Calculations on the Pt(111)/w-AlN(0001)/Pt(111) capacitor in short circuit (8 cation planes thick, fcc Pt strained to fit the film, abrupt single-domain model, with 1/3 N removed and 1/3 O added for each outermost cation at its top interface, polarized toward the top interface) with r2SCAN+rVV10 (remark: not checked against measurements; an electrode reconstructed) yield an out-of-plane polarization at the film center normalized to the bulk value of 98 %.
Calculations on a shorted capacitor of polar (Pca21) HfO2 (111) between V(111) electrodes (6 cation planes thick, bcc V strained to fit the film, abrupt single-domain model, polarization counted from cubic fluorite) with r2SCAN+rVV10 (remark: not checked against measurements; an electrode reconstructed) yield an out-of-plane polarization at the film center normalized to the bulk value of 104 %.
Calculations on a short-circuited capacitor of tetragonal P4mm PbZr0.5Ti0.5O3(001) with TiN(001) electrodes (17 cation planes thick, ending in (Zr,Ti)O2, ordered alloy, rock-salt TiN strained to fit the film, abrupt single-domain model) with r2SCAN+rVV10 (remark: not checked against measurements; the electrode is strained by up to 5.5%; carriers spilled into the film in r2SCAN+rVV10, so barriers and fields reflect a pinned band edge, not the interface) yield an out-of-plane polarization at the film center normalized to the bulk value of 94 %.
Calculations on a short-circuited Ru(0001)/HfO2(111)/Ru(0001) capacitor with a polar Pca2_1 film (6 cation planes thick, hcp Ru strained to fit the film, abrupt single-domain model, polarization counted from cubic fluorite, with 1 O removed for each outermost cation at its top interface, polarized away from the top interface) with r2SCAN+rVV10 (remark: not checked against measurements) yield an out-of-plane polarization at the film center normalized to the bulk value of 115 %.
With r2SCAN+rVV10, we obtain for a ferroelectric Pca2_1 HfO2(001) film sandwiched between Ti-terminated TiN(111) electrodes under short-circuit conditions (8 cation planes thick, rock-salt TiN strained to fit the film, abrupt single-domain model, polarization counted from cubic fluorite, with 1 O added for each outermost cation at its top interface, polarized away from the top interface) (remark: not checked against measurements) an out-of-plane polarization at the film center normalized to the bulk value of 95 %.